Computed values

N(ads) on Rh(111) predosed with Cl to 7.0 atoms per nm², surface cell area 1.01 nm²; optB88-vdW//rev-vdW-DF2 (remark: the same calculation in rev-vdW-DF2 missed its lab check on clean surfaces); formation energy ΔEf with respect to gaseous NH3 and H2 1.34 eV; change in adsorption energy relative to the clean surface (positive = weaker binding) 0.97 eV
Ru(CH3C(CH)CHC(CH2)CH3) adsorbed on Ru(0001); r2SCAN+rVV10//rev-vdW-DF2 (remark: the same calculation in rev-vdW-DF2 missed its lab check); formation energy with Ru(s), CH4(g) and H2(g) as reference states 6.43 eV
SiF2I2* → SiFI2* + F* on the Si-terminated C54-TiSi2(111) surface; rev-vdW-DF2 (remark: this method missed its lab check; a lower path, on which other bonds change too, may exist; only an estimate, as no saddle converged); activation barrier relative to the adsorbed reactant 0.69 eV; ETS − E(gas-phase reactant) 0.23 eV
slab model of the antipolar orthorhombic Pbca ZrO2 (100) surface (free-standing, 6 cation layers), planes indexed using lattice constants 10.1, 5.3, 5.1 Å, surface oxygen replaced by NH, 2 on each face of the 27 Å² cell; r2SCAN+rVV10 (remark: not checked against measurements; sensitive to the arrangement of H; the k-mesh can miss a band edge); mean IE of the two faces 5.61 eV; E_vac − E_CBM averaged over both faces 1.94 eV; calculated energy band gap (counting any surface states) 3.67 eV
non-crystalline In–Ga–Zn oxide with [In]:[Ga]:[Zn] = 3:1:1, O atom (of a hydroxyl; neighbours In at 2.14 Å (which has 6 O), In at 2.17 Å (6 O); H at 0.968 Å; 0.97 Å from the defect) at interstitial H (charge -1; as a hydroxyl; nearest metals In at 2.7 Å, In at 2.8 Å, In at 2.9 Å, Ga at 2.9 Å and Zn at 3.1 Å); DFT-r2SCAN (remark: not checked against measurements; a learned potential made the glass; it may ionize in a larger cell; metals trap two of the electrons, and in HSE06 such forms are almost never as stable as charge +1; includes a lasting rearrangement of the glass; without the cell's charged background, about 0.2 eV higher per unit of positive charge; with the core hole its sign may differ); initial-state contribution to the O 1s binding energy shift from the average over O atoms in the defect-free film 0.58 eV; initial-state oxygen 1s core-electron binding energy minus that of the same atom without the defect 0.82 eV
InGaZnO4 in a low-density amorphous state at 5.53 g/cm³, O atom (bonded to 2 In and 1 Ga; 2.80 Å from the defect) at an O vacancy holding one H (charge -1; as H on metal; the missing O was bonded to 2 In and 1 Ga; nearest metals In at 1.4 Å, In at 2.1 Å, Ga at 2.7 Å, Ga at 3.2 Å and Zn at 3.2 Å); DFT-r2SCAN (remark: not checked against measurements; a learned potential made the glass; it may ionize in a larger cell; metals trap two of the electrons, and in HSE06 such forms are almost never as stable as charge +1; without the cell's charged background, about 0.2 eV higher per unit of positive charge; with the core hole its sign may differ); initial-state contribution to the O 1s binding energy shift from the average over O atoms in the defect-free film -0.50 eV; initial-state oxygen 1s core-electron binding energy minus that of the same atom without the defect -0.05 eV
Si₂Ge≡Ge• centre near the SiO2/relaxed Si0.25Ge0.75(001) interface, distance from interface 1 into the Si0.25Ge0.75: 1.4 Å; DFT-HSE06 (remark: one site in one model; this method failed its lab check on Si and SiC); U_eff (q = 0) 0.55 eV
amorphous hydrogenated silicon carbonitride (a-SiCN:H) containing 39 at.% hydrogen (Si36N22C28H54 model), reaction Si-N + HF → Si-F + H-N of one molecule with one Si-N bond, at one 1.76 Å bond picked for a low transition state, with the attacked Si bonded to 1 H, 1 N and 2 C, and the leaving N to 3 Si at angles of 106° and 117° to the bond, with the molecule beside it, before it reacts; r2SCAN+rVV10 (remark: the glass is a bond-switching model); internuclear distance r between the attacked silicon and the leaving nitrogen 1.80 Å; Si–F distance (attacked atom to the molecule's F) 3.12 Å; distance between the attacking molecule's fluorine and the transferring hydrogen 0.99 Å; leaving N–transferred H separation 1.63 Å
gas-phase ion-pair dissociation e⁻ + VO(NH2) → V(NH2)⁺ + O⁻ + e⁻; ωB97M-V//ωB97X-D3(BJ) (remark: not checked against measurements; unsure, as CCSD(T) disagrees); minimum energy thermochemically required for the reaction at 0 K 11.17 eV
amorphous Ga-Zn-O with Ga:Zn = 5:1, O atom (bonded to 3 Ga; 2.81 Å from the defect) at interstitial H (charge -1; as H on metal; nearest metals Ga at 1.5 Å, Ga at 1.8 Å, Ga at 3.0 Å, Ga at 3.1 Å and Ga at 3.2 Å); LAK on r2SCAN geometries (remark: such values missed their lab check; a learned potential made the glass; usually not the lowest form at this charge); nuclear quadrupole coupling constant C_Q of ¹⁷O 4.37 MHz
the gas-phase dissociative electron attachment e⁻ + GeF2Br2 → GeF2Br⁻ + Br; B2GP-PLYP-D3(BJ)//ωB97X-D3(BJ) (remark: not checked against measurements); minimum energy thermochemically required for the reaction at 0 K -0.50 eV
aqueous cleavage of the Si-N bond of Si(OH)3-NHSiH3 (a cluster model of silicon nitride) by NH2OH (by its O), 1 M etchant, 3 more waters treated explicitly, associative channel; ωB97M-V/SMD//B3LYP-D4 (remark: this method missed its lab check); Gibbs energy change ΔG for forming the prereaction complex from the separated reactants at 25 °C 13.1 kJ/mol; activation free energy from the separated reactants to the first transition state (Si–O bond formation) at 25 °C 80.9 kJ/mol; ΔG of the first intermediate (adduct) vs. separated reactants at 25 °C 54.8 kJ/mol; G_rel of the 2nd TS (H transfer, 25 °C, reference: reactants at infinite separation) 55.6 kJ/mol; Gibbs energy ΔG of the 2nd intermediate (addition complex) relative to the infinitely separated reactants at 25 °C 34.2 kJ/mol; ΔG(TS3, Si–N cleavage) vs. separated reactants at 25 °C 36.5 kJ/mol
GaN (wurtzite), In content 33.3% of cation sites, (0001) layer under equibiaxial strain of +1%, one Ga32In16N48 special quasi-random cell, domain-wall-free polarity inversion through the h-BN-like layered structure; HSE06 on r2SCAN+rVV10 geometries (remark: not checked against measurements); ΔEsw (switching barrier) 476.1 meV per formula unit
non-crystalline In–Ga–Zn oxide with [In]:[Ga]:[Zn] = 4:2:3, Zn atom (bonded to 4 O at 1.93 to 2.00 Å) (the lower in coupling of 2 such), quenched structure 3, no defects; r2SCAN with semicore states (remark: such values missed their lab check; a learned potential made the glass); ⁶⁷Zn C_Q -10.2 MHz
reaction TiBr4(g) + 13/2 [Al(CH3)2Cl]2(g) + 13/2 H2(g) → Al3Ti(s) + 26/3 Al(CH3)3(g) + 4/3 AlBr3(g) + 13 HCl(g); CCSD(T) with measured sublimation enthalpies and rev-vdW-DF2's formation energy of the solid; reaction enthalpy ΔH at T = 298 K 23.01 eV
interstitial H in amorphous In-Ga-Zn oxide (In:Ga:Zn = 1:4:1), 174-atom sample no. 8; HISS + transition-state theory with r2SCAN prefactors (remark: a learned potential made the glass; the activation energy is too high, to judge by measurements); activation energy of the defect diffusion coefficient, charge +1, 100–400 °C 1.59 eV; log10 D0 (cm²/s), q = +1, 100–400 °C -0.5
alpha-quartz SiO2, (V_O + Ge_Si) complex, charge +2, atom: O with 3 Si at 1.77 to 1.82 Å, 1.8 Å from the defect; r2SCAN ΔSCF (remark: such values missed their lab check); final-state term of the O 1s CLS (referenced to the defect-free bulk) -0.39 eV
amorphous GeO2 network, reaction Ge-O + H2O → Ge-OH + H-O of one molecule with one Ge-O bond, 3-bond average, typical sites; r2SCAN+rVV10 (remark: barely checked against measurements; a learned potential made the glass; probably about 0.2 eV too low, to judge by coupled cluster on molecules; at some sites the attacked bond doesn't fully break); E(TS) − E(free molecule) − E(empty glass) 0.70 eV
intermetallic PtAl2 in #225, 1/2[1-10](111) slip, d = 1.71 Å between the atomic planes on either side of the cut; DFT-r2SCAN (remark: not checked against measurements); unstable stacking-fault energy, relaxed only along the normal 1371 mJ/m²; normalized displacement at the GSFE curve maximum, with atoms relaxed only normal to the fault plane 0.5; ideal shear strength (atoms relaxed only normal to the slip plane) 10.59 GPa
gas-phase dissociation W(tBu)Cl5 → WCl5 + tBu; r2SCAN-D4//ωB97X-D3(BJ) (remark: not checked against measurements); D_0 0.52 eV
added Ni atom in a-SiCN:H (H content 39 at.%), energetically preferred site of each cell, arithmetic mean over cells; HSE06 on r2SCAN geometries (remark: not checked against measurements; the glass is a bond-switching model); ε(2+/+) − Ev 0.65 eV; ε(+/0) − Ev 2.10 eV; ε(0/-) − Ev 3.14 eV
O-site vacancy in amorphous quaternary In–Ga–Zn–O, In:Ga:Zn = 2:3:1, Fermi energy at EC, chemical potential set by ½O2; DD-PBE0 (remark: a learned potential made the glass; not checked against measurements; some of its traps are shallow in r2SCAN, and may ionise in a larger cell); root-mean-square deviation of the formation energy from its site average, charge 0 0.47 eV
rutile TiO2 codoped with 1 Al_Ti and 1 Ta_Ti per 8 f.u., coherent (110) epitaxy on RuO2, most stable of the configurations tested, Cm; DFT (LDA) (remark: not checked against measurements; for one orientation of the dopants); calculated energy band gap 2.04 eV
CHNH2 on the (111) surface of iridium; rev-vdW-DF2; net charge of the adsorbed species by Bader analysis -0.08 e; adsorption-induced work function shift Δφ for a surface area of 1.03 nm² per adsorbate -0.93 eV; highest harmonic vibrational frequency of the adsorbate 3377 cm-1